DFT results

Compound  Symmetry  System  Theory  Remark  Result  measured
PdPt3S4  Fmmm  neutral S vacancy, 24-atom cell  r²SCAN+rVV10  -  calculated widest gap near the Fermi level 0.411 eV; calculated gap between filled and empty levels 0.411 eV  -
kesterite-type ZnCu2GeTe4  -  -  DFT (PBEsol)  -  calculated gap between filled and empty levels 0.000 eV  -
SnHgPt  F-43m, cubic  -  DFT (PBEsol)  -  density of states within about 0.2 eV of the Fermi level 0.458 states/eV per atom; mean Fermi velocity 9.007 10⁵ m/s  -
B3Sb2As  Imm2, orthorhombic  (100)-oriented surface, 7.2 Å thick  DFT (PBEsol)  -  surface energy 1.39 J/m2  -
cubic BaF2  Fm-3m  (111) surface, 14.4 Å film  DFT (PBE)  -  surface energy 0.28 J/m2  surface energy = 0.28 J/m² ((111) face, cleavage)
GaInN2  P3m1, trigonal  (11-20)-oriented surface, 8.4 Å thick  PBE+D3(BJ)  -  electron affinity 4.42 eV  -
AlGaSc2N4  P4/mmm, tetragonal  (110)-oriented surface, 8.7 Å thick  SCAN  -  ionization energy 3.89 eV  -
Ga3AlAs4  P3m1  neutral As vacancy (site 4 of 4), 32-atom cell  DFT (PBEsol)  doubtful  net spin moment of the cell 0.206 μB; largest spin moment on one atom 0.017 μB  -